DFT results

aqueous-phase scission of the tantalum–oxygen bond in TaO(OH)2-OTaO(OH)2 (a molecular model for Ta2O5) by the F⁻ ion, microsolvated with 1 extra explicit H₂O, c(etchant) = 1 mol L⁻¹, new group adds to the metal first | ωB97M-V/SMD//B3LYP-D4 (remark: this method missed its lab check; in ωB97M-V/SMD it lies below a neighboring minimum, so is no barrier from that side; includes the metal's uptake of water; the metal may hold too few waters; with so few waters the separated reactants lie too high, so the etchant seems too reactive; forms with a further bridge, which can be much lower, were left out) | ΔG‡(TS1) vs. separated reactants (Ta–F formation, 25 °C): -43.1 kJ/mol
the aqueous cleavage of the Si-N bond of SiF3-NHSiF3 (a cluster model of silicon nitride) by water (helped by H3PO4), 3 further explicit waters, etchant at 1 mol/L, associative path | ωB97M-V/C-PCM//B3LYP-D4 (remark: this method missed its lab check; no saddle was found, so a constrained structure stands in for it) | ΔG‡(TS1) vs. separated reactants (Si–O formation, 25 °C): 34.3 kJ/mol
aqueous HF2⁻ attack on the Si-H bond of Si(SiH3)F2-H, a cluster model of silicon, in the presence of NH4⁺, microsolvated by 3 additional H2O, c(preassociated etchant) = 1 mol/L, associative path | r²SCAN-D4/SMD//B3LYP-D4 (remark: this method missed its lab check; no saddle was found, so a constrained structure stands in for it) | ΔG‡(TS1) vs. separated reactants (Si–F formation, 25 °C): 29.9 kJ/mol
the aqueous oxidation of the Si-Si bond of SiH2(SiH3)-SiH3 (a cluster model of silicon) by H2O2, 4 further explicit waters, etchant at 1 mol/L, multistep oxidation | ωB97M-V/SMD//B3LYP-D4 (remark: this method missed its lab check; in ωB97M-V/SMD it lies below a neighboring minimum, so is no barrier from that side) | Gibbs free energy of the first transition state (Si-O bond formation and 2 H transfers) relative to the separated reactants at 25 °C: 93.6 kJ/mol